Calculated properties

DFT-PBE run on ScBiO2Se in Cmcm (remark: doubtful: it includes the strain energy of another functional's geometry) finished: energy of mixing ΔE_mix (reference states: Bi₂O₂Se and Sc₂O₂Se, both in space group I4/mmm) = 34.57 meV/atom
PBE+D3(BJ) run on ordered MoS₁.₅Se₀.₅ in P2/m, #10, atomically thin sheet, 1-layer finished: electron band mass = 0.54 m_0